First-principles data

amorphous SiO2 with 4.1 OH per nm², band of the Si-O stretch of OH bonded to Si (the lower in wavenumber of 2 such; one mode per cell) at the reacting site before the step O-H* + O-Hf(C5H5)(NMe2)2* → (O)2Hf(C5H5)(NMe2)* + HNMe2 (earlier: HfCp(NMe2)3 binds at O-H and loses NMe2 as HNMe2), 1.5 nm² cell | r2SCAN+rVV10 (remark: one small patch, and a learned potential made the glass) | mean length of the stretching bonds 1.633 Å | Cartesian force constant between the bond's two atoms (along the bond) 25.1 eV/Å² | share of the named motion in the band 77 %